First-principles data

Fe₂MnAl (I4/mmm) was studied in DFT-r2SCAN, where its magnetisation with non-collinear order allowed equals 0.00 T.